First-principles data

compound; space group; method; remark; maximum zone-center phonon frequency (no LO-TO splitting) [1/cm]
HgCdSeTe; Pmm2, orthorhombic; DFT-LDA; without LO-TO splitting; 187